Simulation summary

crystal & system & theory & remark & result \\
\hline
W-doped InGaZnO$_4$ (R3m, 4% of Zn sites, 4.9×10²⁰ cm⁻³) & Ga and Zn each in their own layers, supercell of neutral dopants, lattice constants from undoped r2SCAN, 3m dopant site, SOC not included & r2SCAN meta-GGA & the same calculation in HSE06 missed its lab check & computed band-gap change ΔE$_g$ for jellium electron doping of the pure host to the same carrier concentration -0.002 eV; optical band gap widening (undoped host, same electron concentration, jellium background) 1.145 eV; m*$_e$,opt of the undoped host at matched carrier density with jellium compensation 0.413 m0; bare plasma energy of the jellium-doped host at the same electron density 1.81 eV \\
Si$_3$Ge (P-4m2) doped with thallium to 7.5×10²⁰ cm⁻³ (2.08% of the silicon sites) & ordered-alloy crystal, periodically repeated neutral dopant, C2v site next to 2 Si and 2 Ge, fixed undoped r2SCAN cell, no spin–orbit coupling & r2SCAN meta-GGA & the same calculation in HSE06 missed its lab check; another form is close in energy, and other methods may prefer it & computed change in E$_g$ on adding as many holes to the undoped host in jellium 0.016 eV; hole optical mass in the jellium-doped pure host at equal carrier density 0.345 m0; unscreened free-carrier plasma energy of the dopant-free host under p-type jellium doping to the same carrier concentration 1.74 eV \\
heavily doped GaP (F-43m) with 1.56% substitution of Ga by Be ([Be] = 3.9×10²⁰ cm⁻³) & neutral dopants arranged periodically, fixed undoped r2SCAN cell, without spin-orbit interaction & r2SCAN meta-GGA & the same calculation in HSE06 missed its lab check & computed change in E$_g$ on adding as many holes to the undoped host in jellium 0.012 eV; hole optical mass in the jellium-doped pure host at equal carrier density 0.441 m0; unscreened free-carrier plasma energy of the dopant-free host under p-type jellium doping to the same carrier concentration 1.10 eV \\
AlP (F-43m) with Se on 1.56% of the P sites (3.8×10²⁰ cm⁻³) & periodic array of neutral dopants, at the undoped r2SCAN lattice, no spin-orbit coupling & r2SCAN meta-GGA & the same calculation in HSE06 missed its lab check & computed band-gap change ΔE$_g$ for jellium electron doping of the pure host to the same carrier concentration -0.005 eV; m*$_e$,opt of the undoped host at matched carrier density with jellium compensation 0.386 m0; bare plasma energy of the jellium-doped host at the same electron density 1.16 eV \\
heavily doped GaSb (F-43m) with 1.56% substitution of Ga by Si ([Si] = 2.7×10²⁰ cm⁻³) & ordered neutral dopants, r2SCAN+rVV10 lattice parameters of the pristine host, spin-orbit coupling neglected & r2SCAN meta-GGA & the same calculation in HSE06 missed its lab check & computed band-gap change ΔE$_g$ for jellium electron doping of the pure host to the same carrier concentration 0.000 eV \\
GaAlAs$_2$ (P-4m2) doped with beryllium to 3.4×10²⁰ cm⁻³ (3.12% of the gallium sites) & ordered alloy supercell, periodic charge-neutral doping, pristine r2SCAN lattice constants, SOC not included & LAK on r2SCAN geometries & the same calculation in HSE06 missed its lab check & computed change in E$_g$ on adding as many holes to the undoped host in jellium 0.004 eV; absorption-edge blueshift for the pristine host with as many holes and a uniform compensating background 0.156 eV; hole optical mass in the jellium-doped pure host at equal carrier density 0.484 m0; unscreened free-carrier plasma energy of the dopant-free host under p-type jellium doping to the same carrier concentration 0.988 eV \\
Si$_3$Ge (P-4m2) doped with indium to 1.9×10²⁰ cm⁻³ (0.521% of the silicon sites) & ordered-alloy crystal, periodically repeated neutral dopant, C2v site next to 2 Si and 2 Ge, fixed undoped r2SCAN cell, no spin–orbit coupling & TASK on r2SCAN geometries & the same calculation in HSE06 missed its lab check; another form is close in energy, and other methods may prefer it & computed change in E$_g$ on adding as many holes to the undoped host in jellium 0.004 eV; hole optical mass in the jellium-doped pure host at equal carrier density 0.287 m0; unscreened free-carrier plasma energy of the dopant-free host under p-type jellium doping to the same carrier concentration 0.952 eV \\
Zn-substituted γ-InSe (R3m, 2% Zn on the In site, 3.4×10²⁰ cm⁻³) & bulk layered material, dopants in the neutral charge state, periodically repeated, on the site beside 3 Se and 1 In below the midplane of its layer (along z), pristine-host r2SCAN+rVV10 cell, 3m point symmetry, without SOC & TASK on r2SCAN+rVV10 geometries & the same calculation in HSE06 missed its lab check; another form is close in energy, and other methods may prefer it & computed change in E$_g$ on adding as many holes to the undoped host in jellium 0.012 eV; absorption-edge blueshift for the pristine host with as many holes and a uniform compensating background 0.478 eV; hole optical mass in the jellium-doped pure host at equal carrier density 0.528 m0; unscreened free-carrier plasma energy of the dopant-free host under p-type jellium doping to the same carrier concentration 0.942 eV \\
BAs (F-43m) with Sn on 3.12% of the B sites (1.1×10²¹ cm⁻³) & periodic array of neutral dopants, at the undoped r2SCAN lattice, no spin-orbit coupling & TASK on r2SCAN geometries & the same calculation in HSE06 missed its lab check & computed band-gap change ΔE$_g$ for jellium electron doping of the pure host to the same carrier concentration -0.020 eV; m*$_e$,opt of the undoped host at matched carrier density with jellium compensation 0.347 m0; bare plasma energy of the jellium-doped host at the same electron density 2.13 eV \\
Si3Ge (P-4m2) with In on 3.12% of the Ge sites (3.8×10²⁰ cm⁻³) & ordered alloy, periodic array of neutral dopants, at the undoped r2SCAN lattice, no spin-orbit coupling & TASK on r2SCAN geometries & the same calculation in HSE06 missed its lab check & computed change in E$_g$ on adding as many holes to the undoped host in jellium 0.008 eV; hole optical mass in the jellium-doped pure host at equal carrier density 0.295 m0; unscreened free-carrier plasma energy of the dopant-free host under p-type jellium doping to the same carrier concentration 1.33 eV \\
BAs (F-43m) at 3.12% Mg occupancy of the B site (1.1×10²¹ Mg atoms per cm³) & neutral dopants arranged periodically, fixed undoped r2SCAN cell, without spin-orbit interaction & HSE06 on r2SCAN geometries & this method missed its lab check & computed change in E$_g$ on adding as many holes to the undoped host in jellium -0.014 eV; hole optical mass in the jellium-doped pure host at equal carrier density 0.350 m0; unscreened free-carrier plasma energy of the dopant-free host under p-type jellium doping to the same carrier concentration 2.12 eV \\
InGaZnO4 (R3m) with Sb on 25% of the Zn sites (3.1×10²¹ cm⁻³) & crystal with Ga and Zn in separate layers, periodic array of neutral dopants, at the undoped r2SCAN lattice, site symmetry 1, no spin-orbit coupling & LAK on r2SCAN geometries & the same calculation in HSE06 missed its lab check; the host is distorted throughout the cell; another form is close in energy, and other methods may prefer it & computed band-gap change ΔE$_g$ for jellium electron doping of the pure host to the same carrier concentration 0.034 eV; optical band gap widening (undoped host, same electron concentration, jellium background) 2.003 eV; m*$_e$,opt of the undoped host at matched carrier density with jellium compensation 0.644 m0; bare plasma energy of the jellium-doped host at the same electron density 2.56 eV \\
InAlP$_2$ (P-4m2) containing 1.4×10²¹ Mg atoms/cm³ in place of 12.5% of the In atoms & ordered alloy supercell, periodic charge-neutral doping, pristine r2SCAN lattice constants, SOC not included & HSE06 on r2SCAN geometries & this method missed its lab check & computed change in E$_g$ on adding as many holes to the undoped host in jellium 0.011 eV; hole optical mass in the jellium-doped pure host at equal carrier density 0.664 m0; unscreened free-carrier plasma energy of the dopant-free host under p-type jellium doping to the same carrier concentration 1.68 eV \\
hexagonal wurtzite CdSe (P6₃mc) containing 4.9×10²⁰ In per cm³ on Cd sites, 2.78% of them & ordered neutral dopants, r2SCAN+rVV10 lattice parameters of the pristine host, spin-orbit coupling neglected & r2SCAN meta-GGA & the same calculation in HSE06 missed its lab check & computed band-gap change ΔE$_g$ for jellium electron doping of the pure host to the same carrier concentration -0.014 eV; optical band gap widening (undoped host, same electron concentration, jellium background) 1.230 eV; m*$_e$,opt of the undoped host at matched carrier density with jellium compensation 0.332 m0; bare plasma energy of the jellium-doped host at the same electron density 1.42 eV \\
Cd-substituted γ-InSe (R3m, 3.12% Cd on the In site, 5.3×10²⁰ cm⁻³) & bulk layered material, dopants in the neutral charge state, periodically repeated, on the site beside 3 Se and 1 In below the midplane of its layer (along z), pristine-host r2SCAN+rVV10 cell, 3m point symmetry, without SOC & HSE06 on r2SCAN+rVV10 geometries & this method missed its lab check; another form is close in energy, and other methods may prefer it & computed change in E$_g$ on adding as many holes to the undoped host in jellium -0.032 eV; absorption-edge blueshift for the pristine host with as many holes and a uniform compensating background 0.604 eV; hole optical mass in the jellium-doped pure host at equal carrier density 0.517 m0; unscreened free-carrier plasma energy of the dopant-free host under p-type jellium doping to the same carrier concentration 1.19 eV \\
Si$_3$Ge (P-4m2) doped with antimony to 3.8×10²⁰ cm⁻³ (1.04% of the silicon sites) & ordered-alloy crystal, periodically repeated neutral dopant, C2v site next to 2 Si and 2 Ge, fixed undoped r2SCAN cell, no spin–orbit coupling & TASK on r2SCAN geometries & the same calculation in HSE06 missed its lab check; another form is close in energy, and other methods may prefer it & computed band-gap change ΔE$_g$ for jellium electron doping of the pure host to the same carrier concentration -0.014 eV \\
cubic BN (F-43m) with C at 3.12% of the N positions and a dopant density of 2.7 × 10²¹ /cm³ & periodically repeated neutral impurity with -43m point symmetry, at the pure host's r2SCAN lattice constants, SOC not included & r2SCAN meta-GGA & the same calculation in HSE06 missed its lab check; another form is close in energy, and other methods may prefer it & computed change in E$_g$ on adding as many holes to the undoped host in jellium 0.053 eV; hole optical mass in the jellium-doped pure host at equal carrier density 0.729 m0; unscreened free-carrier plasma energy of the dopant-free host under p-type jellium doping to the same carrier concentration 2.24 eV \\
cubic ZnS (F-43m) with I at 6.25% of the S positions and a dopant density of 1.6 × 10²¹ /cm³ & neutral dopants arranged periodically, fixed undoped r2SCAN cell, without spin-orbit interaction & HSE06 on r2SCAN geometries & this method missed its lab check & computed band-gap change ΔE$_g$ for jellium electron doping of the pure host to the same carrier concentration -0.174 eV \\
γ-InSe (R3m) with Zn on 3.12% of the In sites (5.3×10²⁰ cm⁻³) & bulk layered crystal, periodic array of neutral dopants, site beside 3 Se and 1 In (in its layer's lower half, along z), at the undoped r2SCAN+rVV10 lattice, site symmetry 3m, no spin-orbit coupling & r2SCAN on r2SCAN+rVV10 geometries & the same calculation in HSE06 missed its lab check; another form is close in energy, and other methods may prefer it & computed change in E$_g$ on adding as many holes to the undoped host in jellium 0.017 eV; absorption-edge blueshift for the pristine host with as many holes and a uniform compensating background 0.627 eV; hole optical mass in the jellium-doped pure host at equal carrier density 0.551 m0; unscreened free-carrier plasma energy of the dopant-free host under p-type jellium doping to the same carrier concentration 1.15 eV \\
BAs (F-43m) at 3.12% Si occupancy of the As site (1.1×10²¹ Si atoms per cm³) & neutral dopants arranged periodically, fixed undoped r2SCAN cell, without spin-orbit interaction & TASK on r2SCAN geometries & the same calculation in HSE06 missed its lab check & computed change in E$_g$ on adding as many holes to the undoped host in jellium 0.020 eV; hole optical mass in the jellium-doped pure host at equal carrier density 0.312 m0; unscreened free-carrier plasma energy of the dopant-free host under p-type jellium doping to the same carrier concentration 2.25 eV \\
heavily doped CdTe (F-43m) with 6.25% substitution of Cd by Cu ([Cu] = 9.0×10²⁰ cm⁻³) & ordered neutral dopants, r2SCAN+rVV10 lattice parameters of the pristine host, spin-orbit coupling neglected & TASK on r2SCAN geometries & the same calculation in HSE06 missed its lab check & computed change in E$_g$ on adding as many holes to the undoped host in jellium 0.033 eV; absorption-edge blueshift for the pristine host with as many holes and a uniform compensating background 0.394 eV; hole optical mass in the jellium-doped pure host at equal carrier density 0.646 m0; unscreened free-carrier plasma energy of the dopant-free host under p-type jellium doping to the same carrier concentration 1.39 eV \\
AlP (F-43m) with S on 6.25% of the P sites (1.5×10²¹ cm⁻³) & periodic array of neutral dopants, at the undoped r2SCAN lattice, no spin-orbit coupling & r2SCAN meta-GGA & the same calculation in HSE06 missed its lab check & computed band-gap change ΔE$_g$ for jellium electron doping of the pure host to the same carrier concentration -0.021 eV; m*$_e$,opt of the undoped host at matched carrier density with jellium compensation 0.455 m0; bare plasma energy of the jellium-doped host at the same electron density 2.15 eV \\
heavily doped GaSb (F-43m) with 3.12% substitution of Ga by Si ([Si] = 5.5×10²⁰ cm⁻³) & ordered neutral dopants, r2SCAN+rVV10 lattice parameters of the pristine host, spin-orbit coupling neglected & r2SCAN meta-GGA & the same calculation in HSE06 missed its lab check & computed band-gap change ΔE$_g$ for jellium electron doping of the pure host to the same carrier concentration 0.000 eV \\
MgZnO$_2$ (Pmc2₁) with 12.5% Al substitution for Zn (2.6×10²¹ cm⁻³) & ordered alloy supercell, periodic charge-neutral doping, pristine r2SCAN lattice constants, SOC not included & HSE06 on r2SCAN geometries & this method missed its lab check & computed band-gap change ΔE$_g$ for jellium electron doping of the pure host to the same carrier concentration -0.304 eV; optical band gap widening (undoped host, same electron concentration, jellium background) 1.417 eV; m*$_e$,opt of the undoped host at matched carrier density with jellium compensation 0.547 m0; bare plasma energy of the jellium-doped host at the same electron density 2.58 eV \\
hexagonal 2H-WSe$_2$ (P63/mmc) with W sites 4.17% occupied by Hf (6.7×10²⁰ dopants/cm³) & bulk layered host at its undoped r2SCAN+rVV10 lattice constants, regularly spaced neutral dopants, without spin-orbit effects & LAK on r2SCAN+rVV10 geometries & the same calculation in HSE06 missed its lab check & computed change in E$_g$ on adding as many holes to the undoped host in jellium 0.001 eV \\
GaAlAs$_2$ (P-4m2) containing 1.4×10²¹ Si atoms/cm³ in place of 6.25% of the As atoms & ordered alloy supercell, periodic charge-neutral doping, pristine r2SCAN lattice constants, SOC not included & TASK on r2SCAN geometries & the same calculation in HSE06 missed its lab check & computed change in E$_g$ on adding as many holes to the undoped host in jellium 0.029 eV; hole optical mass in the jellium-doped pure host at equal carrier density 0.507 m0; unscreened free-carrier plasma energy of the dopant-free host under p-type jellium doping to the same carrier concentration 1.93 eV \\
Si$_3$Ge (P-4m2) doped with thallium to 7.5×10²⁰ cm⁻³ (6.25% of the germanium sites) & ordered alloy supercell, periodic charge-neutral doping, pristine r2SCAN lattice constants, SOC not included & r2SCAN meta-GGA & the same calculation in HSE06 missed its lab check & computed change in E$_g$ on adding as many holes to the undoped host in jellium 0.016 eV; hole optical mass in the jellium-doped pure host at equal carrier density 0.345 m0; unscreened free-carrier plasma energy of the dopant-free host under p-type jellium doping to the same carrier concentration 1.74 eV \\
heavily doped ZnSe (F-43m) with 3.12% substitution of Zn by Na ([Na] = 6.9×10²⁰ cm⁻³) & neutral dopants arranged periodically, fixed undoped r2SCAN cell, without spin-orbit interaction & HSE06 on r2SCAN geometries & this method missed its lab check & computed change in E$_g$ on adding as many holes to the undoped host in jellium -0.003 eV; absorption-edge blueshift for the pristine host with as many holes and a uniform compensating background 0.280 eV; hole optical mass in the jellium-doped pure host at equal carrier density 0.668 m0; unscreened free-carrier plasma energy of the dopant-free host under p-type jellium doping to the same carrier concentration 1.19 eV \\
Ti-doped Zn$_2$SnO$_4$ (P$_{4122}$), 12.5% Ti_Zn, 3.1×10²¹ cm⁻³ & periodic supercell, dopant charge state q = 0, site next to 6 O, undoped r2SCAN cell parameters, SOC not included & HSE06 on r2SCAN geometries & this method missed its lab check & computed band-gap change ΔE$_g$ for jellium electron doping of the pure host to the same carrier concentration -0.291 eV; optical band gap widening (undoped host, same electron concentration, jellium background) 1.766 eV; m*$_e$,opt of the undoped host at matched carrier density with jellium compensation 0.539 m0; bare plasma energy of the jellium-doped host at the same electron density 2.81 eV \\
3C-SiC:S (F-43m, 1.56% of Si sites, [S] = 7.6×10²⁰ cm⁻³) & periodically repeated neutral impurity with -43m point symmetry, at the pure host's r2SCAN lattice constants, SOC not included & LAK on r2SCAN geometries & the same calculation in HSE06 missed its lab check; another form is close in energy, and other methods may prefer it & computed band-gap change ΔE$_g$ for jellium electron doping of the pure host to the same carrier concentration -0.051 eV; m*$_e$,opt of the undoped host at matched carrier density with jellium compensation 0.377 m0; bare plasma energy of the jellium-doped host at the same electron density 2.35 eV \\
heavily doped GaSb (F-43m) with 3.12% substitution of Ga by Ca ([Ca] = 5.5×10²⁰ cm⁻³) & periodic neutral dopants, r2SCAN+rVV10 lattice of the undoped material, dopant site symmetry 3m, SOC not included & TASK on r2SCAN geometries & the same calculation in HSE06 missed its lab check; another form is close in energy, and other methods may prefer it & computed change in E$_g$ on adding as many holes to the undoped host in jellium 0.001 eV; absorption-edge blueshift for the pristine host with as many holes and a uniform compensating background 0.505 eV; hole optical mass in the jellium-doped pure host at equal carrier density 0.307 m0; unscreened free-carrier plasma energy of the dopant-free host under p-type jellium doping to the same carrier concentration 1.57 eV \\